Simulation summary

In the lab, GeTe (R3m) shows a density of 6.14 g/cm³. Calculations on GeTe (space group P3m1, no. 156) with rVV10 yield a D_calc of 5.167 g cm⁻³, a nearest-neighbor distance averaged over all atoms of 2.818 Å, a unit cell dimension a of 4.060 Å, a cell parameter along the c axis of 4.509 Å and a mean distance between the tellurium site and the 3 closest atoms of 2.818 Å. With r²SCAN, we obtain for SrAgZn2In (space group Imm2, no. 44) an average DOS within approximately ±0.2 eV of the Fermi level of 0.489 states/eV per atom, an intraband plasma frequency ωp (isotropic average) of 5.873 eV and an orientationally averaged ρλ figure of merit of 12.00 10⁻¹⁶ Ω m². With HSE06, we obtain for CaSn2Sb (space group P4/mmm) (-3% biaxial strain in the (001) plane) (remark: without LO-TO splitting) a highest-frequency Γ mode without LO–TO splitting of 204 1/cm. Calculations on Ba2RuN2 (space group I4/mmm, no. 139) with PBEsol yield a softest optical mode frequency at q = 0 (negative if unstable) of 75.54 1/cm. Calculations on Pb2MgSn2S5 (space group R-3m) with LDA yield a volume per atom of 22.6 Å^3/atom. With HSE06, we obtain for Ta4Cr3 (space group I4/mmm, no. 139) (at the lattice parameters of Ta4Mo3) a theoretical Eg of 0.00 eV. Calculations on Mg2Cd2HgTe5 (space group R3m) (-1.2% biaxial strain in the (0001) plane) with AM05 yield a volume per atom of 34.2 Å^3/atom. With HSE06, we obtain for TaNi3 (space group Pm-3n, no. 223) a formation enthalpy of -0.24 eV/atom. Calculations on Ag5InSb (space group P4/mmm, no. 123) with PET-OMat-S (machine-learned potential) yield a VRH shear modulus G of 13.22 GPa, a modulus of elasticity (Hill average) of 37.19 GPa, a single-crystal elastic constant C11 of 70.27 GPa, a single-crystal elastic constant C12 of 63.39 GPa, a single-crystal elastic constant C13 of 62.78 GPa and a single-crystal elastic constant C33 of 80.95 GPa. With r2SCAN+D3(BJ), we obtain for ZrPtS3Te (space group P3m1, no. 156) (under biaxial strain of +1% in the (0001) plane) a unit cell dimension a of 3.756 Å, a cell parameter along the c axis of 11.35 Å, a D_calc of 6.109 g cm⁻³, a nearest-neighbor distance averaged over all atoms of 2.550 Å, a shortest bond length from Pt to its first coordination sphere of 2.478 Å and a maximum first-shell Pt–neighbour separation r_max of 2.604 Å. With HSE06, we obtain for Ba2Mg2Al (space group C2/m, no. 12) an average DOS within approximately ±0.4 eV of the Fermi level of 0.619 states/eV per atom. Calculations on ZrHfAlC (space group P-3m1, no. 164) with r²SCAN yield a D_calc of 7.556 g cm⁻³, a nearest-neighbor distance averaged over all atoms of 2.462 Å, a unit cell dimension a of 3.291 Å, a cell parameter along the c axis of 14.47 Å and a mean distance between the hafnium site and the 3 closest atoms of 2.271 Å. With MACE-MPA-0 (machine-learned potential), we obtain for Li2Ca2PAs (space group P-6m2, no. 187) a bulk elastic modulus of 47 GPa. With r²SCAN, we obtain for RuGe2 (space group C2/m, no. 12) (at 5 GPa) (remark: without LO-TO splitting) a highest-frequency Γ mode without LO–TO splitting of 347 1/cm. Calculations on Cu2SbPS8 (space group C2, no. 5) with HISS (remark: doubtful: it includes the strain energy of another functional's geometry) yield a ΔH_mix relative to CuPS4 (P-1) and CuSbS4 (P-1) of -1.291 meV atom⁻¹. With BLYP, we obtain for Cs2SrF4 (space group I4/mmm, no. 139) (under biaxial strain of +1% in the (001) plane) a strain energy of 0.851 meV atom⁻¹ and an average in-plane normal stress (+ tensile, − compressive) of 0.533 GPa. Calculations on HfZrS3Te (space group Cm, no. 8) with HSE06+D3(BJ) (remark: without LO-TO splitting) yield a highest-frequency Γ mode without LO–TO splitting of 323 1/cm. Calculations on BaCaIn2Al2Te8 (space group P422, no. 89) with r²SCAN yield a mh* (harmonic average over directions) of 0.625 m0, a highest Γ-point phonon frequency of the simulation cell of 323.3 1/cm and a ΔH_mix relative to BaInAlTe4 (P4/nbm) and CaInAlTe4 (P4/nbm) of 3.152 meV atom⁻¹. With r²SCAN, we obtain for InGa6P7 (space group I-4m2, no. 119) a softest optical mode frequency at q = 0 (negative if unstable) of 56.35 1/cm, an orientation-averaged phonon thermal conductivity at room temperature of 48.89 W/m·K, a lattice thermal conductivity perpendicular to the c axis at room temperature of 58.72 W/m·K and an isotopically pure lattice thermal conductivity κ_pure at room temperature, averaged over x, y and z of 51.72 W/m·K. With mBEEF, we obtain for CsH2I (space group Pmmn) (+0.8% biaxial strain in the (001) plane) a strain energy of 0.101 meV atom⁻¹ and an average in-plane normal stress (+ tensile, − compressive) of 0.102 GPa. Calculations on PbSi3CGe3 (space group Amm2, no. 38) (under biaxial strain of +1.5% in the (010) plane) with r²SCAN yield a maximum first-shell Si–neighbour separation r_max of 2.164 Å and a strain component in the direction normal to (010) of -1.181 %. Calculations on chalcopyrite ZnGeAs2 (uniaxial [100] strain of -3%, laterally clamped) with SevenNet-0 (machine-learned potential) yield a strain energy of 4.962 meV atom⁻¹ and a tension-positive uniaxial stress of -2.264 GPa. With PBEsol, we obtain for AcAgOSe (space group P4/nmm, no. 129) (under biaxial strain of +1% in the (110) plane) a volume per atom of 20.6 Å^3/atom. Calculations on Cu2CdGeTe4 (space group I-42m) (at 2 GPa) with vdW-DF3-opt2 (remark: without LO-TO splitting) yield a highest-frequency Γ mode without LO–TO splitting of 228 1/cm. Calculations on MgCd2HgTe4 (space group P-42m, no. 111) (at 2 GPa) with LDA (remark: without LO-TO splitting) yield a highest-frequency Γ mode without LO–TO splitting of 278 1/cm. Calculations on Mg4AuAl (space group I422, no. 97) with SCAN yield a volume per atom of 19.8 Å^3/atom. With PBEsol, we obtain for LaGa3Al2 (space group P-3m1, no. 164) a volume per atom of 19.6 Å^3/atom. Calculations on cubic WO3 (under biaxial strain of +3.6% in the (111) plane) with HSE06 (remark: doubtful) yield a softest optical mode frequency at q = 0 (negative if unstable) of -415.8 1/cm. With PBEsol+DMFT, we obtain for MgCdRh2Ge (space group Cm, no. 8) a highest long-lived on-site d-electron moment in the paramagnetic (PM) phase of 0.042 Bohr magnetons, a largest instantaneous d-shell magnetic moment of 1.070 Bohr magnetons and a mass enhancement m*/m of 1.062. Calculations on BaGa (space group Imma, no. 74) with rev-vdW-DF2 yield a theoretical Eg of 0.00 eV. Calculations on CaSn3Se4 (space group Cmmm, no. 65) with PET-OMat-S (machine-learned potential) yield a volume per atom of 27.8 Å^3/atom. With r²SCAN, we obtain for Al5P2As2Sb (space group R3m) a theoretical Eg of 0.63 eV.